DFT results

Ti8Al4CN3 [P2/m, No. 10] by GGA-PBE -> volume per atom 13 Å3/atom
Y2InN3 [P-3m1] by GLLB-SC -> theoretical E_g (direct) 2.312 eV
Fe9PtSn2 [Cmmm, No. 65], uniaxial [100] strain of +3.6%, laterally clamped by GGA-PBEsol -> D(E) averaged from about 0.4 eV below to about 0.4 eV above E_F 0.887 states/eV per atom, near-E_F spin polarization -42.27 %, largest local magnetic moment (spin contribution) 2.443 μB, uniaxial stress (tension positive) 8.609 GPa
Co4NiGe10 [I4/mmm, No. 139], at the lattice parameters of Co4NiSi10 by GGA-PBE -> D(E) averaged from about 0.4 eV below to about 0.4 eV above E_F 0.310 states/eV per atom